Q: What does r2SCAN+rVV10 give for monoclinic Tl₂Sn₂S₅ (C2/c)?
A: The modulus of rigidity is 15 GPa and the Young modulus is 40 GPa.

Task: estimate the r²SCAN result for triclinic PtSi₃P₂ (P1).
Answer: ρ_calc 5.51 g cm⁻³, E_hull (compound itself excluded from the hull) -61 meV per atom and energy of cohesion 4.87 eV per atom

Q: What does r²SCAN give for NiAs-type IrSn (P63/mmc)?
A: The modulus of rigidity is 63 GPa and the Young modulus is 168 GPa.

Q: What does r2SCAN+U give for Sr2NiUO6 (P21/c)?
A: The Λ50 (r2SCAN+U phonon BTE, 300 K) is 27.5 nm and the four-phonon scattering fraction for heat-carrying modes at 300 K from the Boltzmann transport equation with r2SCAN+U is 6.5 %.